| Compound | Space group | System | Method | Remark | Result |
|---|---|---|---|---|---|
| amorphous indium gallium oxide with an atomic In:Ga ratio of 1:1 | - | O atom (neighbours In at 2.02 Å (which has 6 O), In at 2.15 Å (7 O), In at 2.16 Å (5 O), In at 2.30 Å (4 O); 3.28 Å from the defect) at an O vacancy holding one H (charge -1; as H on metal; the missing O was bonded to 3 In and 1 Ga; nearest metals In at 2.0 Å, Ga at 2.1 Å, In at 2.2 Å, In at 2.4 Å and Ga at 3.2 Å) | HSE06 ΔSCF on r²SCAN geometries | not checked against measurements; a learned potential made the glass; it may ionize in a larger cell; metals trap two of the electrons, and in HSE06 such forms are almost never as stable as charge +1; without the cell's charged background, about 0.2 eV higher per unit of positive charge | core-electron binding energy shift ΔCEBE of O 1s from the O mean in the defect-free film -0.80 eV |
| a-InGaZnO4 (low density, 5.53 g/cc) | - | O atom (neighbours Ga at 1.84 Å (which has 4 O), Zn at 1.96 Å (4 O), In at 2.16 Å (5 O), Zn at 2.18 Å (5 O)), defect-free, melt-quenched sample 6 | r²SCAN ΔSCF | not checked against measurements; a learned potential made the glass | core-electron binding energy shift ΔCEBE of O 1s from the O mean in the defect-free film 0.22 eV |
| clean (-111) face of HfO2 in the monoclinic phase | - | O atom (in C5H7O2; bonded to C, and to Hf of the surface; one of 2 alike) of reacted acetylacetone (enol) (split into C5H7O2 (on Hf) and H (on O)), adsorbate coverage of 0.76 per nm² | PBEsol ΔSCF on r²SCAN+rVV10 geometries | not checked against measurements; other products may be lower | O 1s BE shift (ref. C-bonded O in Hacac gas) -0.45 eV |
| amorphous indium zinc oxide with an atomic In:Zn ratio of 1:3 | - | O atom (neighbours Zn at 1.91 Å (which has 4 O), Zn at 2.06 Å (5 O), Zn at 2.08 Å (4 O), In at 2.15 Å (5 O)), defect-free, melt-quenched sample 1 | r²SCAN ΔSCF | not checked against measurements; a learned potential made the glass | core-electron binding energy shift ΔCEBE of O 1s from the O mean in the defect-free film -0.29 eV |
| Si(001) channel with Al-doped HfO2/SiO2 as gate dielectric | - | O atom (bonded to 2 Si at 1.60 to 1.67 Å with an angle of 137°; 3.2 Å from the defect's centre; 1.0 Å into the amorphous SiO2 from the Si/SiO2 interface at the channel's lower face) at a Si dangling bond (backed by three Si) (charge -1; 0.4 Å into the Si from the Si/SiO2 interface at the channel's lower face) in a stack | PBEsol ΔSCF on HSE06 geometries | atoms' shifts narrowly missed their lab check; one small model of the interface | O 1s core-level shift relative to the mean binding energy inside the defect-free amorphous SiO2 on the channel's upper face -1.06 eV; initial-state part of the O 1s shift (relative to the mean line inside the amorphous SiO2 on the channel's upper face without the defect) -0.24 eV; final-state (screening) part of the O 1s shift (relative to the mean line inside the amorphous SiO2 on the channel's upper face without the defect) -0.82 eV |
| wurtzite AlN | P6_3mc, #186 | nearest-neighbor O_N–v_Al pair, charge -2, atom: O with 3 Al at 1.81 to 1.82 Å, part of the defect | HSE06 ΔSCF on r²SCAN geometries | such values missed their lab check | O 1s core-level binding energy shift relative to substitutional O on the N site in charge state +1 -2.52 eV |
| amorphous In-Ga-Zn oxide (In:Ga:Zn = 2:1:3) | - | O atom (neighbours Ga at 1.87 Å (which has 4 O), Zn at 1.91 Å (5 O), Zn at 2.15 Å (3 O), In at 2.37 Å (5 O); 3.12 Å from the defect) at an O vacancy holding one H (charge -1; as H on metal; the missing O was bonded to 2 In, 1 Ga and 1 Zn; nearest metals In at 2.1 Å, Zn at 2.1 Å, Ga at 2.1 Å, In at 2.2 Å and Zn at 3.3 Å) | r²SCAN ΔSCF | not checked against measurements; a learned potential made the glass; metals trap two of the electrons, and in HSE06 such forms are almost never as stable as charge +1; includes a lasting rearrangement of the glass; without the cell's charged background, about 0.2 eV higher per unit of positive charge | core-electron binding energy shift ΔCEBE of O 1s from the O mean in the defect-free film 0.27 eV |
| zircon-type HfSiO4 | - | B_Si, charge -1, atom: O with 1 B at 1.51 Å and 2 Hf at 2.11 to 2.19 Å, 1.5 Å from the defect | PBEsol ΔSCF on r²SCAN geometries | such values missed their lab check | ΔE_B(O 1s) relative to the perfect crystal -1.01 eV |
| hydroxylated α-Al2O3(0001), with 15.3 bridging OH per nm² | - | O atom (in CH4AlO; bonded to H and Al; accepting an H bond from O) of the adsorbed product of the step O-AlMe2* + H2O → O-AlMe(OH)* + CH4 (earlier: AlMe3 monomer binds at O-H and loses Me as CH4), coverage 0.73 per nm² | HSE06 ΔSCF on r²SCAN+rVV10 geometries | not checked against measurements; the product may have lower forms | O 1s CLS relative to O coordinated to 2 H in an isolated H2O molecule -4.73 eV |
| bixbyite In2O3 | Ia-3, #206 | nearest-neighbor Ga_In–H_i pair, charge +1, on the In site with 6 O at 2.13 to 2.23 Å, atom: O with 1 H at 0.99 Å, 3 In at 2.19 to 2.24 Å and 1 O at 2.57 Å, 1.0 Å from the defect | PBEsol ΔSCF on r²SCAN geometries | such values missed their lab check | ΔE_B(O 1s) relative to the perfect crystal 1.95 eV |
| Ga2O3 with an amorphous structure | - | O atom (neighbours Ga at 1.85 Å (which has 5 O), Ga at 1.88 Å (4 O), Ga at 1.90 Å (4 O); 2.42 Å from the defect) at an O vacancy holding one H (charge -1; as H on metal; the missing O was bonded to 4 Ga; nearest metals Ga at 1.9 Å, Ga at 2.1 Å, Ga at 2.2 Å, Ga at 2.3 Å and Ga at 3.2 Å) | LAK ΔSCF on r²SCAN geometries | not checked against measurements; a learned potential made the glass; metals trap two of the electrons, and in HSE06 such forms are almost never as stable as charge +1; without the cell's charged background, about 0.2 eV higher per unit of positive charge | core-electron binding energy shift ΔCEBE of O 1s from the O mean in the defect-free film 0.54 eV |
| α-quartz SiO2 | P3_221, #154 | nearest-neighbor N_O–Sn_Si pair, charge -1, atom: O with 1 Si at 1.59 Å and 1 Sn at 1.96 Å, 2.0 Å from the defect | PBEsol ΔSCF on r²SCAN geometries | such values missed their lab check | ΔE_B(O 1s) relative to the perfect crystal -1.99 eV |